GGA-PBEsol predicts that ordered Sn0.2Si0.8C [Cm] (-1% axial strain in the [010] direction) has a mean electron mass of 0.29 m_e.
rev-vdW-DF2 predicts that Ti2Si3C3Sn2 [R3m] has a density of 4.899 g/cm³, a mean distance to the nearest neighbour of 2.149 Å, a lattice constant a of 3.146 Å, a lattice constant c of 53.80 Å and a mean distance from the Ti site to its first shell of neighbours of 2.969 Å.
PET-OMAD-S (machine-learned potential) predicts that ZrNbN2 [I41/amd] (+1% biaxial strain in the (001) plane) has a volume of 11.3 Å³/atom.
HSE predicts that La2O7Ti2 [Cmc2_1] (+3.6% shear deformation between [010] and [100]) has a calculated band gap of 4.45 eV. Experiment gives unstrained La2O7Ti2 (monoclinic perovskite, P21) a band gap of 3.8 eV.
MACE-MPA-0 (machine-learned potential) gives EuO6SrTi2 [I-42m] an energy of formation of -3.30 eV/atom.
HSEsol gives brookite O2Ti a calculated band gap of 3.75 eV. Experimentally, O2Ti (Pbca) has a band gap of 3.2 eV (brookite, approximate).
revPBE predicts that NbS8W3 [P-6m2] ((0001) in-plane biaxial strain of -2.4%) (remark: doubtful: the average over energy may be far from the value at the Fermi level itself, and can even change the other way) has a density of states within about 0.4 eV of the Fermi level of 0.189 states/eV per atom.
HSE06@PBE predicts that Al4GaInN6 [Cm] has a calculated smallest direct gap of 3.532 eV.
HSE06@PBE gives ordered W0.5Mo0.5O3 [P2_1/m] (ordered P21/m structure with 0% unlike-atom pairs) a calculated band gap of 2.63 eV.
r²SCAN predicts that AlO3Y [Cm] (remark: doubtful) has a hole mass (harmonic mean over directions) of 1.018 m_e.
GGA-PBEsol gives ordered W0.5Mo0.5 [Imma] (-1.2% axial strain in the [010] direction) a longest distance from W to its first shell of neighbours of 2.733 Å and a mean transverse strain of 0.372 %.
PET-OMat-S (machine-learned potential) predicts that Hg2Cd2SeTe3 [Pmmm] has a volume of 27.8 Å³/atom.
SevenNet-l3i5 (machine-learned potential) predicts that MoSn2 [P6222] (+1.6% biaxial strain in the (0001) plane) (remark: doubtful: it relaxed to a cell whose proportions differ from the given one's by over 8%; without LO-TO splitting) has a top optical phonon of 188 cm-1.
GGA-PBE gives La2MoO6 [I-42m] an energy of formation of -2.93 eV/atom.
r²SCAN predicts that AuPt [Pm-3m] has a density of states within about 0.2 eV of the Fermi level of 0.767 states/eV per atom, a mean Fermi velocity of 4.577 10⁵ m/s, a shear modulus (Hill average) of 28.25 GPa, a Young's modulus (Hill average) of 80.99 GPa, an energy relative to the CuPt type structure of 100.7 meV/atom and a Poisson's ratio (Hill average) of 0.433.
GGA-PBE gives ordered ZrGe0.5Si0.5O4 [I-4] (under uniaxial strain of +2.4% in the [110] direction, other dimensions fixed) a mean distance to the nearest neighbour of 1.810 Å, a shortest distance from O to its first shell of neighbours of 1.679 Å and a longest distance from O to its first shell of neighbours of 1.802 Å.
PBE+rVV10L gives MoS2Se2V [P-6m2] a calculated band gap of 0.00 eV.
rSCAN gives ordered Cd0.8Zn0.2Se [I-4m2] a hole mass (harmonic mean over directions) of 0.237 m_e.
MACE-MPA-0 (machine-learned potential) gives Hf2GeTiO8 [P-4m2] an energy of formation of -2.92 eV/atom.
GGA-PBE predicts that B4CrIr3 [P6_3/m] has a volume of 10.5 Å³/atom.
PET-OMAD-S (machine-learned potential) predicts that w-BN [P63mc] (-2.4% biaxial strain in the (0001) plane) has a lowest optical phonon at the zone centre (negative if imaginary) of 443.6 cm⁻¹.
MACE-MPA-0 (machine-learned potential) gives O6PbSrTi2 [P4mm] (remark: without LO-TO splitting) a top optical phonon of 719 cm-1.
DFT-LDA predicts that ZnCu3O4 [P4mm] has an energy of formation of -0.73 eV/atom.
GGA-PBE predicts that LaN2OTa [Fmmm] (-2% axial strain in the [010] direction) has a mean electron mass of 0.37 m_e.